MgIr$_3$ (Imm2), under 12 GPa by PBEsol (remark: without LO-TO splitting) → highest Γ-point phonon frequency 373 1/cm
Cd$_3$Cu (Pmm2) by PET-OMAD-S (machine-learned potential) → formation enthalpy 0.05 eV/atom
BaSrZnGe (R3m) by PBEsol+SOC → computed energy band gap 0.00 eV
Sc$_5$Cr (Cmmm) by AM05 (remark: not the ground state) → magnetic moment per atom 0.57 μ_B/atom
InAl$_2$N$_3$ (P$\bar{3}$m1), [11$\bar{2}$0] axis strained uniaxially by -0.8% by HSE06 → computed energy band gap 3.85 eV
CsBi$_2$F$_7$ (Cmmm), [001] axis strained uniaxially by +1.5% by HSE06 (remark: without LO-TO splitting) → highest Γ-point phonon frequency 449 1/cm
MgZn$_4$O$_5$ (I4/mmm) by PET-OMAD-S (machine-learned potential) → κ$_l$,avg (300 K) 6.590 W/m-K, in-plane (⊥ c) lattice thermal conductivity at 300 K 7.312 W/m-K, orientation-averaged phonon thermal conductivity at 300 K for isotopically pure material 6.653 W/m-K
MgSbO3 (R-3) by PBEsol → bulk modulus B 147 GPa
BaMg2SeS2 (Immm) by PBEsol → shear modulus (VRH average) 29.24 GPa, VRH Young's modulus 74.38 GPa, polycrystalline Poisson's ratio ν (Hill average) 0.272, isotropic aggregate V$_P$ 4.913 km s⁻¹, aggregate shear-wave velocity V$_S$ 2.749 km s⁻¹
rock-salt barium oxide, under biaxial strain of +1% in the (001) plane by r2SCAN → crystallographic density D$_x$ 5.905 g/cm3, nearest-neighbor distance averaged over all atoms 2.752 angstrom, minimum distance from O to its nearest neighbors 2.752 angstrom, longest O bond length in the first coordination shell 2.799 angstrom, ε$_{zz}$ (z normal to the (001) plane) -0.703 % [experimental value: unstrained BaO (cubic, Fm-3m): density 5.992 g/cm³ (single crystal, 298 K)]
SrGeAs$_2$O$_8$ (C2/m), keeping the SrGeP$_2$O$_8$ lattice by r2SCAN+D3(BJ)-ATM → orientationally averaged electronic relative permittivity ε$_r$,∞ 3.158, directionally averaged long-wavelength refractive index 1.777
YScCu$_2$Ga$_2$ (P$\bar{3}$m1) by HSE06 → DOS within ~0.2 eV of E$_F$ 0.315 states/eV per atom
ZrAuIn (F$\bar{4}$3m), under biaxial strain of -1.5% in the (111) plane by HSE06 → computed energy band gap 0.64 eV
Ru$_3$Pd$_3$Ge$_2$Si (Amm2) by r2SCAN → crystallographic density D$_x$ 10.16 g/cm3, nearest-neighbor distance averaged over all atoms 2.419 angstrom, lattice constant a 3.779 angstrom, unit-cell edge length b 11.36 angstrom, c 6.060 angstrom, first-shell ⟨d⟩ at the Ru site 2.723 angstrom
MgTi2W (P4/mmm) by SevenNet-0 (machine-learned potential) (remark: doubtful: it relaxed to a cell whose proportions differ from the given one's by over 8%; without LO-TO splitting) → highest Γ-point phonon frequency 221 1/cm
CaLuSeS (R3m) by PBEsol (remark: without LO-TO splitting) → highest Γ-point phonon frequency 284 1/cm